Computed values

Within transition-state theory on HSE06-D3(BJ)//r2SCAN+rVV10, tetrakis(dimethylamido)hafnium adsorbed on a full inhibitor layer of tris(dimethylamino)(methyl)silane (bound by SiMe(NMe2)3 + H* → SiC5H15N2* + C2H7N; 1.4 per nm²), less one molecule per cell, on amorphous SiO2 with 4.1 OH per nm² (1.45 nm² cell) (remark: not checked against measurements; one patch of a glass that a learned potential made; the slab has a lower form; with estimated vibrations) is found to have an Arrhenius activation energy for molecular desorption (250 °C) of 1.22 eV, a 150 °C rate constant for desorption as the intact molecule, as log10(k/s⁻¹) of 4.6, a 250 °C rate constant for desorption as the intact molecule, as log10(k/s⁻¹) of 7.4 and a 350 °C rate constant for desorption as the intact molecule, as log10(k/s⁻¹) of 9.2.
Within transition-state theory on rev-vdW-DF2//r2SCAN+rVV10, CF3COOH adsorbed on amorphous Al2O3 surface bearing 7.2 OH groups per nm² (1.11 nm² of surface per supercell) (remark: not checked against measurements; one patch of a glass that a learned potential made; the slab has a lower form) is found to have an Arrhenius activation energy for molecular desorption (250 °C) of 1.21 eV, a 150 °C rate constant for desorption as the intact molecule, as log10(k/s⁻¹) of 3.8, a 250 °C rate constant for desorption as the intact molecule, as log10(k/s⁻¹) of 6.6, a 350 °C rate constant for desorption as the intact molecule, as log10(k/s⁻¹) of 8.5 and a 450 °C rate constant for desorption as the intact molecule, as log10(k/s⁻¹) of 9.8.
Pyridine adsorbed on O-terminated TiN(111) with 1 ML O on the sites of the next N layer and H on 1/3 of the O atoms (0.93 nm² of surface per supercell) was studied in transition-state theory on rev-vdW-DF2//r2SCAN+rVV10 (remark: not checked against measurements), where its Arrhenius activation energy for molecular desorption (250 °C) equals 0.69 eV, its 150 °C rate constant for desorption as the intact molecule, as log10(k/s⁻¹) equals 8.2, its 250 °C rate constant for desorption as the intact molecule, as log10(k/s⁻¹) equals 9.8, its 350 °C rate constant for desorption as the intact molecule, as log10(k/s⁻¹) equals 10.8 and its 450 °C rate constant for desorption as the intact molecule, as log10(k/s⁻¹) equals 11.6.
Tricarbonyl(2,3-dimethylbutadiene)ruthenium adsorbed on a full inhibitor layer of ethanol (bound by EtOH → C2H5O* + ½ H2; 4.7 per nm²), less one molecule per cell, on bare (111) face of copper (1.48 nm² of surface per supercell) was studied in transition-state theory on r2SCAN+rVV10 (remark: not checked against measurements; with estimated vibrations), where its Arrhenius activation energy for molecular desorption (250 °C) equals 0.62 eV, its log10 A (s⁻¹), molecular desorption, 250 °C equals 18.4, its 150 °C rate constant for desorption as the intact molecule, as log10(k/s⁻¹) equals 11.1 and its 250 °C rate constant for desorption as the intact molecule, as log10(k/s⁻¹) equals 12.5.
Within transition-state theory on optB88-vdW//r2SCAN+rVV10, tetrakis(dimethylamido)hafnium adsorbed on a full inhibitor layer of acetylacetone (enol) (bound by Hacac → C5H7O2* + ½ H2; 2.5 per nm²), less one molecule per cell, on bare (0001) face of ruthenium (1.57 nm² of surface per supercell) (remark: not checked against measurements; with estimated vibrations) is found to have an Arrhenius activation energy for molecular desorption (250 °C) of 0.99 eV, a 150 °C rate constant for desorption as the intact molecule, as log10(k/s⁻¹) of 7.3, a 250 °C rate constant for desorption as the intact molecule, as log10(k/s⁻¹) of 9.6 and a 350 °C rate constant for desorption as the intact molecule, as log10(k/s⁻¹) of 11.1.
RuO4 adsorbed on a full inhibitor layer of butanoic acid (bound by nPrCOOH + NH2* → C4H7O2* + NH3; 4.3 per nm²) on non-crystalline Si3N4 with 4.3 surface NH2 and 4.3 surface NH per square nanometer (1.16 nm² of surface per supercell) was studied in transition-state theory on HSE06-D3(BJ)//r2SCAN+rVV10 (remark: not checked against measurements; one patch of a glass that a learned potential made; the slab has a lower form; with estimated vibrations), where its Arrhenius activation energy for molecular desorption (250 °C) equals 0.43 eV, its 150 °C rate constant for desorption as the intact molecule, as log10(k/s⁻¹) equals 10.2, its 250 °C rate constant for desorption as the intact molecule, as log10(k/s⁻¹) equals 11.3 and its 350 °C rate constant for desorption as the intact molecule, as log10(k/s⁻¹) equals 11.9.
Within transition-state theory on rev-vdW-DF2//r2SCAN+rVV10, tricarbonyl(1,3-cyclohexadiene)ruthenium adsorbed on amorphous Ta2O5 with 4.7 OH per nm² (1.27 nm² cell) (remark: not checked against measurements; one patch of a glass that a learned potential made; the slab has a lower form) is found to have an Arrhenius activation energy for molecular desorption (250 °C) of 0.83 eV, a 150 °C rate constant for desorption as the intact molecule, as log10(k/s⁻¹) of 8.4, a 250 °C rate constant for desorption as the intact molecule, as log10(k/s⁻¹) of 10.3, a 350 °C rate constant for desorption as the intact molecule, as log10(k/s⁻¹) of 11.6 and a 450 °C rate constant for desorption as the intact molecule, as log10(k/s⁻¹) of 12.4.
H2O adsorbed on a full inhibitor layer of aniline (bound by aniline → C6H6N* + ½ H2; 2.0 per nm²) on bare (110) face of tungsten (1.48 nm² of surface per supercell) was studied in transition-state theory on rev-vdW-DF2//r2SCAN+rVV10 (remark: r2SCAN+rVV10 missed its lab check on layers' densities and losses; includes a rearrangement of the surface), where its Arrhenius activation energy for molecular desorption (250 °C) equals 0.61 eV, its 150 °C rate constant for desorption as the intact molecule, as log10(k/s⁻¹) equals 8.6, its 250 °C rate constant for desorption as the intact molecule, as log10(k/s⁻¹) equals 10.0, its 350 °C rate constant for desorption as the intact molecule, as log10(k/s⁻¹) equals 11.0 and its 450 °C rate constant for desorption as the intact molecule, as log10(k/s⁻¹) equals 11.6.
Within transition-state theory on r2SCAN+rVV10, Mo(CO)6 adsorbed on a full inhibitor layer of trimethylamine (bound by NMe3 → C3H8N* + ½ H2; 3.3 per nm²), less one molecule per cell, on bare Mo(110) (1.54 nm² cell) (remark: not checked against measurements; with estimated vibrations) is found to have an Arrhenius activation energy for molecular desorption (250 °C) of 0.78 eV, a log10 A (s⁻¹), molecular desorption, 250 °C of 20.5, a 150 °C rate constant for desorption as the intact molecule, as log10(k/s⁻¹) of 11.2 and a 250 °C rate constant for desorption as the intact molecule, as log10(k/s⁻¹) of 13.0.
Within transition-state theory on optB88-vdW//r2SCAN+rVV10, tetrakis(dimethylamido)molybdenum adsorbed on amorphous MoO3, OH coverage 4.1 nm⁻² (native MoOx model) (1.46 nm² of surface per supercell) (remark: not checked against measurements; one patch of a glass that a learned potential made) is found to have an Arrhenius activation energy for molecular desorption (250 °C) of 3.43 eV, a 150 °C rate constant for desorption as the intact molecule, as log10(k/s⁻¹) of -21.1, a 250 °C rate constant for desorption as the intact molecule, as log10(k/s⁻¹) of -13.3, a 350 °C rate constant for desorption as the intact molecule, as log10(k/s⁻¹) of -8.0 and a 450 °C rate constant for desorption as the intact molecule, as log10(k/s⁻¹) of -4.2.
MoCl5 adsorbed on a full inhibitor layer of ethanol (bound by EtOH + OH* → C2H5O* + H2O; 5.9 per nm²) on amorphous HfO2 surface bearing 6.7 OH groups per nm² (1.19 nm² of surface per supercell) was studied in transition-state theory on HSE06-D3(BJ)//r2SCAN+rVV10 (remark: not checked against measurements; its electronic state is in doubt; one patch of a glass that a learned potential made; with estimated vibrations), where its Arrhenius activation energy for molecular desorption (400 °C) equals 0.63 eV, its 250 °C rate constant for desorption as the intact molecule, as log10(k/s⁻¹) equals 10.5, its 400 °C rate constant for desorption as the intact molecule, as log10(k/s⁻¹) equals 11.9 and its 550 °C rate constant for desorption as the intact molecule, as log10(k/s⁻¹) equals 12.7.